Formula & Case & Method & Remark & Result \\
\hline
monoclinic ZrO2 & substitutional Sn on the Zr site (SnZr) & DD-RSH-CAM & - & (0/-2) transition level above the valence band 5.06 eV; (0/-2) transition level below the conduction band 1.23 eV \\
Sb on Ga's site in free-standing monolayer GaSe & - & r2SCAN+rVV10 with spin–orbit coupling & such values missed their lab check & (0/-1) acceptor level above the valence band 2.03 eV; (0/-1) acceptor level below the conduction band 0.54 eV; position of the 0/-1 defect transition level relative to E_vac -4.03 eV; (-1/-2) double acceptor level above the valence band 2.80 eV; (-1/-2) double acceptor level below the conduction band -0.24 eV; position of the -1/-2 defect transition level relative to E_vac -3.25 eV \\
InP & Al interstitial (Al_i) & r2SCAN+rVV10 with HSE06 band edges & a lower state may be missing & (+2/+1) double donor level above the valence band 1.12 eV; (+2/+1) double donor level below the conduction band 0.29 eV \\
GaN & antisite Ga on the N sublattice (GaN), net spin 1 μB at charge +3 and 2 μB at charge +2, in a metastable form at charge +2 & HISS & one charge is never the lowest (negative U); this method missed its lab check & (+3/+2) triple donor level above the valence band 1.37 eV; (+3/+2) triple donor level below the conduction band 2.68 eV \\